First-principles data

1. GaPtY2 (space group Amm2, no. 38): r2SCAN formation energy per atom -1.02 eV per atom
2. RbBaH3 (space group P4/nmm): r2SCAN calculated minimum direct band gap 3.44 eV
3. GaP co-doped with 10^19.8 cm⁻³ Be and 10^19.7 cm⁻³ Te and grown at 1000 °C with an anion share of 0.35: HSE (33% exact exchange) defect and phase energies in mass action log₁₀ of the solubility C_sol in cm⁻³ 19.96, supersaturation Δμ -0.0882 eV
4. Si: silicon with 3 H added, structure 3f6948: PBEsol energy difference ΔE with respect to the starting configuration 0.30 eV
5. Ba6SrO2(O2)5 (space group Cm): r2SCAN formation energy per atom -2.23 eV per atom
6. InLa2Ni2 (space group P4/mbm, no. 127): r2SCAN V/N 22.5 Å3/atom
7. SrPt2Ge2 (space group I4/mmm): PBE V/N 20.7 Å3/atom
8. CaLu2O4 (space group Fd-3m), ion: Ca, by: vacancy, directions: 3: r²SCAN (on a learned potential's structures, which DFT didn't relax again where its forces were small, with any size correction from that potential's own relaxations) migration barrier Em for 3D Ca diffusion by the vacancy mechanism 0.42 eV
9. TcCoAl4 (space group P6222): r2SCAN V/N 13.5 Å3/atom
10. Ca3Pd13Sb2 (space group P4/mmm): r2SCAN total magnetic moment per atom 0.00 μB per atom
11. C4Y2Zr3 (space group P-3m1, no. 164): r2SCAN D_calc 5.70 g/cc, energy above the convex hull of competing phases 30 meV per atom, cohesive energy 6.97 eV per atom, density of states at the Fermi level 0.21 per eV per atom
12. F2TeTh (space group Pmmn, no. 59), gap: HSE06, wavelength: 500, thickness: 500: an independent-particle absorption spectrum (r²SCAN+D4, shifted to HSE06's gap) calculated absorption onset offset E_onset − Eg 0.15 eV, spread in the absorption edge across light polarizations 0.07 eV, α(500 nm) 12.91 per μm, theoretical maximum solar cell efficiency for a film 500 nm thick 16.3 %, index of refraction n for 500 nm light 3.24, 500 nm birefringence 0.766
13. Al4HoPr (space group P6/mmm, no. 191): r2SCAN V/N 21.9 Å3/atom
14. AsGe7PbPd (space group P3m1, no. 156): r²SCAN+rVV10 V/N 22.8 Å3/atom
15. indium(I) chloride (space group Cmcm, no. 63): r²SCAN+rVV10 barrier height for layer gliding 5.45 meV/Å², interlayer sliding barrier (at the harder gap if there are two) 5.45 meV/Å²
16. BaBr4Zn (space group Pbcn, no. 60): r²SCAN+U, scaled to measurement r²SCAN+U emission energy Eem of Mn²⁺ 2.06 eV